Simulation summary

the reaction CH3CCCCH3* + O* → CH3CCCCH2* + OH* on Mo(110)
functional: RPBE//rev-vdW-DF2
remark: not checked against measurements
ΔE of reaction with adsorbates at infinite separation: 1.09 eV

CH3C(C)C(C)CH2(ads) → CH2C(C)C(C)CH2(ads) + H(ads) on the Ru(0001) surface
functional: RPBE//rev-vdW-DF2
remark: not checked against measurements
ΔE of reaction with adsorbates at infinite separation: 0.23 eV

amorphous SiO2 with 4.1×10¹⁴ OH/cm², reaction RuCpEt(CO)2 → Ru(C5H5)Et(CO)* + CO (RuCpEt(CO)2 = dicarbonyl(cyclopentadienyl)(ethyl)ruthenium), lateral cell area: 1.45 nm²
functional: r2SCAN+rVV10
remark: not checked against measurements; one patch of a glass that a learned potential made; the slab has a lower form
reaction energy from the separated reactants to the adsorbed products: 1.14 eV
reaction energy including product desorption, relative to the separated reactants: 1.46 eV
reaction energy from the separated reactants to the separated products, with the surface annealed: 1.31 eV
desorption energy of the gaseous by-product: 0.32 eV